DFT results

BaCaCr2O8 [P-3m1, trigonal], conduction electrons / HSE06 with spin–orbit coupling / peak thermoelectric power factor per relaxation time at 300 K 17 ×10¹⁰ W/(m K² s) / peak thermoelectric power factor per relaxation time at 600 K 18 ×10¹⁰ W/(m K² s) / peak thermoelectric power factor per relaxation time at 900 K 17 ×10¹⁰ W/(m K² s)
Y2CrN4 [P21/m, monoclinic], free holes / r²SCAN with spin–orbit coupling / peak thermoelectric power factor per relaxation time at 300 K 10 ×10¹⁰ W/(m K² s) / peak thermoelectric power factor per relaxation time at 600 K 20 ×10¹⁰ W/(m K² s) / peak thermoelectric power factor per relaxation time at 900 K 25 ×10¹⁰ W/(m K² s)